Simulation summary

Task: estimate the G0W0 from r2SCAN, before the exciton result for GeSiO4 [I-4].
Answer: theoretical band gap by G0W0, before the exciton 8.63 eV

Q: What does G0W0 from r2SCAN, before the exciton give for LiRhO2 [Fd-3m]?
A: The theoretical band gap by G0W0, before the exciton is 3.21 eV.

Q: What does G0W0 from r2SCAN, before the exciton give for AgBC4N4 [P-43m]?
A: The theoretical band gap by G0W0, before the exciton is 7.69 eV.

Task: estimate the G0W0 from r2SCAN, before the exciton result for Ba3AlS4Cl [Pnma].
Answer: theoretical band gap by G0W0, before the exciton 5.05 eV

Q: What does G0W0 from r2SCAN, before the exciton give for Rb2Sb2Te5 [P-1]?
A: The theoretical band gap by G0W0, before the exciton is 0.84 eV.

Q: What does G0W0 from r2SCAN, before the exciton give for α-GaPO4?
A: The theoretical band gap by G0W0, before the exciton is 8.31 eV.

Task: estimate the G0W0 from r2SCAN, before the exciton result for CaTi2SnO6 [Pmc2_1].
Answer: theoretical band gap by G0W0, before the exciton 3.12 eV

Task: estimate the G0W0 from r2SCAN, before the exciton result for AgCd2GaS4 [Pmn21].
Answer: theoretical band gap by G0W0, before the exciton 2.44 eV

Q: What does G0W0 from r2SCAN, before the exciton give for BaCdS2 [Pnma]?
A: The theoretical band gap by G0W0, before the exciton is 3.04 eV.

Q: What does G0W0 from r2SCAN, before the exciton give for BaAl2GeS6 [P1]?
A: The theoretical band gap by G0W0, before the exciton is 4.62 eV.

Task: estimate the G0W0 from r2SCAN, before the exciton result for Al4HfO8 [C2/m].
Answer: theoretical band gap by G0W0, before the exciton 6.85 eV

Q: What does G0W0 from r2SCAN, before the exciton give for SrAlSiN3 [P2_1]?
A: The theoretical band gap by G0W0, before the exciton is 5.36 eV.